r²SCAN+rVV10 predicts that CaZn(TeO3)2 [C2/c, no. 15] has a bulk elastic modulus of 31 GPa.
r²SCAN gives La3Y13O24 [P1] a bulk elastic modulus of 141 GPa.
r²SCAN predicts that SrMg6Ga2 [P4/mmm, no. 123] has a bulk elastic modulus of 42 GPa.
r²SCAN predicts that Ta5FeRu6 [Immm, no. 71] has a bulk elastic modulus of 259 GPa.
r²SCAN predicts that SrCaFe2As2F2 [P4mm] has a bulk elastic modulus of 69 GPa.
r²SCAN gives Ca2Ni4CuGe3 [P-4m2, no. 115] a bulk elastic modulus of 109 GPa.
r²SCAN gives copper cadmium germanium selenide [Pc, no. 7] a bulk elastic modulus of 62 GPa.
r²SCAN+U predicts that Rb2VO(P2O7) [P212121, no. 19] has a bulk elastic modulus of 34 GPa.